First-principles data

AgPd2AuSn2 [P-3m1], (10-10) surface plane, thickness t = 12.1 Å | DFT (PBEsol) (remark: doubtful: the cells may differ in a second way, such as a distortion that only some of them made, so their differences needn't come from the stated change) | work function 4.53 eV
Sc4AlInN6 [Pm] | DFT (PBEsol) | bulk modulus 211 GPa
RuCoAl2 [P4/mmm] | DFT (r2SCAN) | lattice constant a 2.917 Å | lattice constant c 5.803 Å
In4GaP2As3 [R3m] | PET-OMat-S (machine-learned potential) | volume 27.2 Å³/atom